| Crystal | Symmetry | System | Method | Remark | Result |
|---|---|---|---|---|---|
| interstitial O in amorphous InGaZnO4 | - | at a site where it rests at charge 0 as a peroxide ion, with O bonded to Ga at 1.85 Å, In at 2.28 Å, In at 2.29 Å, and O bonded to Zn at 1.96 Å, In at 2.22 Å, Fermi level at the conduction band minimum, against ½O2 | HSE06 (relaxed in HSE06) | a learned potential made the glass; not checked against measurements, and a related check on crystals missed; one site in one model; a lower form exists | formation energy at charge -2 -0.81 eV |
| monoclinic HfO2 | P21/c | Nb on Hf's site next to interstitial O, charge -2, spin 1/2, about C1 symmetry, nucleus: Nb with 8 O at 2.03 to 2.37 Å, part of the defect and with the most spin | HSE06 hybrid DFT | transition-metal guests' couplings missed their lab check; much of the isotropic part may be the PAW potential's error; the PAW potential put a test molecule's isotropic part far off; the orbital term is left out, and may be large | ⁹³Nb principal hyperfine coupling constant of smallest magnitude -52.1 MHz; ⁹³Nb principal hyperfine coupling constant of intermediate magnitude -318 MHz; largest-magnitude ⁹³Nb A-tensor eigenvalue -382 MHz; core spin-polarization correction to the Fermi-contact hyperfine parameter a_iso of ⁹³Nb -49.4 MHz |
| gaseous Cr(acac)3 | - | name: tris(acetylacetonato)chromium | G0W0@ωB97X-D3(BJ)//ωB97X-D3(BJ) | not checked against measurements | binding energy of occupied level 19 counted down from the HOMO, degenerate levels counted once 14.0 eV; binding energy of occupied level 20 counted down from the HOMO, degenerate levels counted once 14.1 eV; binding energy of occupied level 21 counted down from the HOMO, degenerate levels counted once 14.3 eV; binding energy of occupied level 22 counted down from the HOMO, degenerate levels counted once 14.8 eV; binding energy of occupied level 23 counted down from the HOMO, degenerate levels counted once 14.9 eV; binding energy of occupied level 24 counted down from the HOMO, degenerate levels counted once 15.0 eV |
| monoclinic O2Zr | P2_1/c | F_O-F_O pair, charge +1, spin 1/2, on the O site with 3 Zr at a mean 2.09 Å and the O site with 3 Zr at a mean 2.09 Å, about C1 symmetry, nucleus: Zr with 7 O at 2.05 to 2.25 Å, 3.34 Å from the atom with the most spin | DD-PBE0 on HSE06 geometries | hardly checked against measurements for such a metal; much of the isotropic part may be the PAW potential's error; the isotropic part is numerically unsure by about 3 MHz; the orbital term is left out, and may be large; the isotropic part lacks core polarization | a_iso(⁹¹Zr) -6.66 MHz |
| Al4Sb3As | P-43m | Ba on Al's site, an ordered alloy, with the pure elements as reservoirs | r2SCAN+rVV10 with HSE06 band edges | not converged with the cell's size; not checked against measurements | defect formation energy at mid-gap 0.78 eV; equilibrium charge state for a mid-gap Fermi level -1 e |
| one S atom on free-standing graphene with a single C vacancy whose 3 rim atoms are replaced by N | - | - | transition-state theory on r2SCAN+rVV10 | not checked against measurements; bonds of the sheet break open; the atom probably desorbs more easily than it passes; rough, by a factor of ten or more; no tunnelling | base-10 logarithm of the through-sheet barrier-crossing rate in s⁻¹ (from the landing position, 25 °C) -38.8; log10(A / s⁻¹) for passage through the sheet from the landing site at 25 °C 12.7; base-10 logarithm of the through-sheet barrier-crossing rate in s⁻¹ (from the landing position, 400 °C) -10.1; log10(A / s⁻¹) for passage through the sheet from the landing site at 400 °C 12.7 |
| otherwise H-covered Si(001)-2×1 | - | reaction Ga(CH3)2* + H* → GaCH3* + CH4(g) (elimination from an adsorbed fragment; the group's CH3 leaves with the other site's H) at neighbouring atoms of two dimers in one row (Ge-Ga(CH3)2 and Ge-H), 2.36 nm² cell | transition-state theory on rev-vdW-DF2//r2SCAN+rVV10 | not checked against measurements | log₁₀[k(400 °C)/s⁻¹] for the barrier-crossing step 1.4; log₁₀[k(600 °C)/s⁻¹] for the barrier-crossing step 4.0; log₁₀[k(800 °C)/s⁻¹] for the barrier-crossing step 5.6; log₁₀[k(1000 °C)/s⁻¹] for the barrier-crossing step 6.7 |
| reactant complex of the gas-phase abstraction Ru(Me-amd)2(CO)2 + CH3 → Ru(CH3NC(CH2)NCH3)(Me-amd)(CO)2 + CH4 | - | doublet; Me-amd: N,N'-dimethylacetamidinate | ωB97M-V//ωB97X-D3(BJ) | not checked against measurements | 298 K enthalpy referenced to the isolated reactants -5.3 kJ/mol |
| scission of surface-bound SiCl(CH3)3 into surface-bound SiCl(CH3)2 and CH3 on Cu(111) | - | - | harmonic transition-state theory on RPBE//rev-vdW-DF2 | a lower path, on which other bonds change too, may exist; only an estimate, as no saddle converged; the reactant is unbound in this method, so this means little | log10 k_fwd (s⁻¹) at 200 °C -10.6; log10 k_fwd (s⁻¹) at 300 °C -6.8; log10 k_fwd (s⁻¹) at 400 °C -4.1 |
| non-crystalline In–Ga–Zn oxide with [In]:[Ga]:[Zn] = 3:1:1 | - | O atom (bonded to 1 In, 2 Ga and 1 Zn; to 1 In, 1 Ga and 1 Zn without the defect; 3.15 Å from the defect) at interstitial H (charge -1; as H on metal; nearest metals Zn at 1.6 Å, Ga at 1.8 Å, In at 3.1 Å, In at 3.3 Å and In at 3.3 Å) | HSE06 on r2SCAN geometries | such values missed their lab check; a learned potential made the glass; usually not the lowest form at this charge | ¹⁷O QCC (C_Q) -1.56 MHz |
| wurtzite AlN | P63mc | Ca on Al's site next to interstitial H, charge 0, Cs symmetry, local vibrational mode: the 2nd highest of 3, a bend or wag of H across its bond to N | PBEsol at r2SCAN's lattice | - | harmonic vibrational frequency 1017 cm⁻¹ |
| third transition state in the aqueous oxidation of the Ge-Si bond of Ge(OH)3-SiH3 (a cluster model of SiGe) by peracetic acid with HF | - | 3 further explicit waters, etchant at 1 mol/L, its parts already together, multistep oxidation; at this point: H transfer | ωB97M-V/SMD//B3LYP-D4 | - | Wiberg bond index of the Ge–Si bond to the leaving group 0.81; IAO atomic charge at the Ge centre 1.21 e; partial charge on the leaving silicon from intrinsic atomic orbital analysis 0.69 e |
| amorphous ternary oxide containing indium and zinc in a mole ratio of 5 to 1 | - | O atom (bonded to 2 In and 1 Zn at 1.92 to 2.12 Å), quenched structure 5, no defects | LAK on r2SCAN geometries | such values missed their lab check; a learned potential made the glass | ¹⁷O QCC (C_Q) 3.58 MHz |
| slab model of the monoclinic HfO2 (-111) surface (P21/c, free-standing, 6 cation layers) | - | each face with 2 H2O taken up, 2 Al-for-Hf substitution plus 1 O vacancy per 44 Å² cell, dopants at the surface | PBEsol on r2SCAN+rVV10 geometries | not checked against measurements; includes a lasting rearrangement of the host | reaction energy for Al doping from corundum with monoclinic HfO2 as the by-product 0.422 eV per Al |
| elementary step Mo(NH2)I4* → Mo(NH2)I3* + I* on β-Mo2N(001) (Mo/N termination) | - | - | harmonic transition-state theory on rev-vdW-DF2 | this method missed its lab check on barriers; close to its periodic image, so may depend on the cell's size; no saddle, as the path falls straight to the products | log10 k_fwd (s⁻¹) at 200 °C 11.5; log10 k_fwd (s⁻¹) at 300 °C 11.8; log10 k_fwd (s⁻¹) at 400 °C 11.9 |
| rutile GeO2 | P42/mnm | Hf on Ge's site next to a vacancy of Ge, in the lowest form on its migration path | HSE06 hybrid DFT | a rival form or path lies close; not checked against measurements | V_rel (q = -4, E_F = VBM) 21.5 Å^3; relaxation volume for q = -4, E_F at the CBM -12.3 Å^3 |
| non-crystalline In–Ga–Zn oxide with [In]:[Ga]:[Zn] = 4:1:1 | - | O atom (of a hydroxyl; neighbours Zn at 1.98 Å (which has 4 O), In at 2.17 Å (6 O); H at 0.968 Å; 0.97 Å from the defect) at interstitial H (charge -1; as a hydroxyl; nearest metals Zn at 2.4 Å, In at 2.7 Å, In at 3.1 Å, Ga at 3.1 Å and Ga at 3.2 Å) | r2SCAN meta-GGA | such values missed their lab check; a learned potential made the glass; it may ionize in a larger cell; metals trap two of the electrons, and in HSE06 such forms are almost never as stable as charge +1; includes a lasting rearrangement of the glass; the sign means little, as η is near 1 | ¹⁷O QCC (C_Q) -6.50 MHz; η (EFG) 0.87 |
| β-Si3N4(0001) with 6.0 Si-H and 6.0 NH per nm² | - | etch step (*N)2(*NH)SiH + HF(g) → (*N)2SiHF···*NH2 (HF adding across the Si-N back bond (to *NH)), 1.50 nm² cell | r2SCAN+rVV10 | charges from the smooth valence density | net charge of the gas-derived atoms at the transition state from Bader analysis -0.24 e; net Bader charge on the atoms originating from the gas, with the products adsorbed -0.40 e |
| gaseous NEt2 | - | name: diethylaminyl radical | binary-encounter-Bethe (BEB) theory on G0W0 levels//ωB97X-D3(BJ) | not checked against measurements | energy of the electron-impact ionisation cross-section maximum 74 eV |
| TaN(001)/amorphous HfO2/TaN(001) with an excess of 4.8 O atoms nm⁻² | - | O atom (bonded to 1 Al at 1.78 Å and 2 Hf at 2.03 to 2.15 Å; bonded to the added Al; 1.7 Å into the amorphous HfO2 from the electrode's outer plane) at Al on Ta's site (in the electrode's outer plane) in a stack | PBEsol ΔSCF on r2SCAN geometries | atoms' shifts narrowly missed their lab check; one small model of the interface; the stack has a lower, rebuilt form; the shift's zero is unsure by a few tenths of an eV | O 1s XPS chemical shift from the mean binding energy 3–5.5 Å from the metal electrode in defect-free amorphous HfO2 0.00 eV; initial-state part of the O 1s XPS chemical shift, measured from the mean line position 3–5.5 Å away from the metal in amorphous HfO2 with the defect absent -0.12 eV; screening part of the O 1s XPS chemical shift, measured from the mean line position 3–5.5 Å away from the metal in amorphous HfO2 with the defect absent 0.12 eV |
| the transition state in the aqueous oxidation of the Ge-H bond of GeH(SiH3)2-H (a cluster model of SiGe) by H2SO5 | - | 3 further explicit waters, etchant at 1 mol/L, its parts already together, one-step oxidation; at this point: Ge-O forms, H-O forms, Ge-H breaks, O-O breaks and H transfer | ωB97M-V/SMD//B3LYP-D4 | probably too high, as this functional overestimates saddles with a long O-O bond | Wiberg bond index of the Ge–H bond to the leaving group 0.69; IAO atomic charge at the Ge centre 0.09 e; partial charge on the leaving hydrogen from intrinsic atomic orbital analysis 0.01 e; Wiberg index for the partially formed Ge-O bond 0.11 |
| non-crystalline In–Ga–Zn oxide with [In]:[Ga]:[Zn] = 1:2:1 | - | O atom (bonded to 2 Ga and 1 Zn; 3.93 Å from the defect) at interstitial H (charge -1; as a hydroxyl; nearest metals Zn at 2.5 Å, Zn at 2.5 Å, Ga at 2.6 Å, Ga at 2.6 Å and Ga at 2.9 Å) | LAK on r2SCAN geometries | such values missed their lab check; a learned potential made the glass; metals trap two of the electrons, and in HSE06 such forms are almost never as stable as charge +1; includes a lasting rearrangement of the glass | ¹⁷O QCC (C_Q) 5.33 MHz |
| clean tungsten (110) surface | - | ordered monolayer of the sulfonic acid C18H38O3S (R-SO3H → RSO3* + ½ H2, R = octadecyl), surface density 4.04 molecules per nm², 2 in each cell | rev-vdW-DF2 | this kind of calculation missed its lab check; such tilts were far too large | avg. tail tilt vs. surface normal 46 degrees |
| a shorted capacitor of polar (Pca21) Hf0.5Zr0.5O2 (001) on Ti-ended TiN(111) and under Ta-ended TaN(111) | - | 8 cation planes thick, ordered alloy, rock-salt TiN and rock-salt TaN strained to fit the film, abrupt single-domain model, polarization counted from cubic fluorite, polarized away from the top interface, planes counted from the interface that the polarization points away from | r2SCAN+rVV10 | not checked against measurements; an electrode reconstructed; the film became distorted at an interface | out-of-plane polar cation–anion displacement in cation layer 2 0.25 Å; out-of-plane polar cation–anion displacement in cation layer 3 0.26 Å; out-of-plane polar cation–anion displacement in cation layer 4 0.26 Å; out-of-plane polar cation–anion displacement in cation layer 5 0.26 Å; out-of-plane polar cation–anion displacement in cation layer 6 0.26 Å; out-of-plane polar cation–anion displacement in cation layer 7 0.17 Å |